Computed values

Na-doped polar orthorhombic ZrO2 (Pca2₁) with Na on 6.25% of cation sites and charge-compensating vacancies on 4.69% of O sites, stress-free, one quasi-random Zr30Na2O61 cell, single domain, axis 1 the long one and 3 along the polarization as counted from fluorite
functional: LDA
remark: not checked against measurements
piezoelectric tensor component e33: -0.82 C/m²
piezoelectric tensor component e31: 0.04 C/m²
piezoelectric tensor component e32: -1.45 C/m²
piezoelectric tensor component e15: 0.19 C/m²
piezoelectric tensor component e24: 0.70 C/m²

wurtzite ZnO with Li on 4.17% of the cation sites and compensating vacancies on 2.08% of the O sites, stress-free, one quasi-random Zn46Li2O47 cell, single domain
functional: HSE06
remark: not checked against measurements
piezoelectric tensor component e33: 1.13 C/m²
piezoelectric tensor component e31: -0.55 C/m²
piezoelectric tensor component e15: -0.41 C/m²
e31,f: -1.10 C/m²

Hf0.5Zr0.5O2 (polar orthorhombic, No. 29) doped with Si and Ce on 3.12% and 3.12% of the cation sites respectively, stress-free, one quasi-random Hf15Zr15SiCeO64 cell, single domain, axis 1 the long one and 3 along the polarization as counted from fluorite
functional: r2SCAN
remark: not checked against measurements
piezoelectric tensor component e33: -1.18 C/m²
piezoelectric tensor component e31: -1.76 C/m²
piezoelectric tensor component e32: -1.61 C/m²
piezoelectric tensor component e15: -0.20 C/m²
piezoelectric tensor component e24: 0.75 C/m²

Y,Cl-codoped polar orthorhombic ZrO2 (Pca2₁) with Y on 6.25% of cation sites and Cl on 3.12% of anion sites, stress-free, one quasi-random Zr30Y2O62Cl2 cell, single domain, axis 1 the long one and 3 along the polarization as counted from fluorite
functional: LDA
remark: not checked against measurements
piezoelectric tensor component e33: -2.06 C/m²
piezoelectric tensor component e31: -1.23 C/m²
piezoelectric tensor component e32: -1.85 C/m²
piezoelectric tensor component e15: -0.18 C/m²
piezoelectric tensor component e24: 0.70 C/m²

ZrO2 (polar orthorhombic, No. 29) doped with Ba and Ta on 6.25% and 12.5% of the cation sites respectively, stress-free, one quasi-random Zr26Ta4Ba2O64 cell, single domain, axis 1 the long one and 3 along the polarization as counted from fluorite
functional: r2SCAN+rVV10
remark: not checked against measurements
piezoelectric tensor component e33: -1.62 C/m²
piezoelectric tensor component e31: -2.29 C/m²
piezoelectric tensor component e32: -2.37 C/m²
piezoelectric tensor component e15: -0.34 C/m²
piezoelectric tensor component e24: 0.60 C/m²

S-substituted polar orthorhombic HfO2 (Pca2_1) with S on 1.56% of the anion sites, stress-free, Hf32O63S cell, single domain, axis 1 the long one and 3 along the polarization as counted from fluorite
functional: r2SCAN
remark: not checked against measurements
piezoelectric tensor component e33: -1.39 C/m²
piezoelectric tensor component e31: -1.81 C/m²
piezoelectric tensor component e32: -1.51 C/m²
piezoelectric tensor component e15: -0.29 C/m²
piezoelectric tensor component e24: 0.66 C/m²

Al,H-codoped polar orthorhombic Hf0.5Zr0.5O2 (Pca2₁) with Al on 6.25% of cation sites and H on 3.12% of anion sites, stress-free, one quasi-random Hf15Zr15Al2O62H2 cell, single domain, axis 1 the long one and 3 along the polarization as counted from fluorite
functional: PBEsol
remark: not checked against measurements
piezoelectric tensor component e33: -1.48 C/m²
piezoelectric tensor component e31: -1.51 C/m²
piezoelectric tensor component e32: -1.49 C/m²
piezoelectric tensor component e15: -0.26 C/m²
piezoelectric tensor component e24: 0.78 C/m²